Simulation summary

| Compound | System | Functional | Remark | Result |
|---|---|---|---|---|
| RuCp2 adsorbed on Si(111), with one Cl on each top Si atom | molecularly adsorbed at 0.87 per nm² | r2SCAN+rVV10 | not checked against measurements; the gap nearly closes, so it's sensitive to the cell and method | adsorption energy, negative when adsorption is favourable -0.45 eV |
| atomic Cl adsorbed on amorphous SiO2 with 2.1 OSiMe3 and 2.1 OH per nm² | 0.69/nm² coverage | HSE06-D3//r2SCAN+rVV10 | not checked against measurements; distant slab atoms move, so it may depend on the cell's size; one small patch, and a learned potential made the glass; the surface is metastable, as it has a lower form; at best metastable, as a reacted form is lower in r2SCAN+rVV10 | adsorption energy, negative when adsorption is favourable -0.44 eV; ΔE_ads relative to ½ Cl₂(g) 0.88 eV |
| N₂H₄ on clean Ru(0001) | molecularly adsorbed at 0.99 per nm² | vdW-DF2 | the same calculation in r2SCAN+rVV10 missed its lab check | adsorption energy, negative when adsorption is favourable -1.16 eV |
| SiH₂I₂ on beta-Si₃N₄ (0001) having 6.0 OH/nm² plus 6.0 NH/nm² | molecularly adsorbed at 0.67 per nm² | HSE06-D3//r2SCAN+rVV10 | not checked against measurements; the surface is metastable, as it has a lower form | adsorption energy, negative when adsorption is favourable -0.66 eV |
| TiCp2Cl2 adsorbed on hydroxylated α-Al2O3(0001), with 15.3 bridging OH per nm² | molecularly adsorbed at 0.73 per nm² | ωB97M-V//r2SCAN+rVV10 | not checked against measurements | adsorption energy, negative when adsorption is favourable -1.09 eV |
| SF₆ adsorbed on fluorinated monoclinic HfO₂(001) with 7.6 bridging F per nm² | molecularly adsorbed at 0.95 per nm² | ωB97M-V//r2SCAN+rVV10 | not checked against measurements; one of several forms of this termination; the surface is metastable, as it has a lower form | adsorption energy, negative when adsorption is favourable -0.41 eV |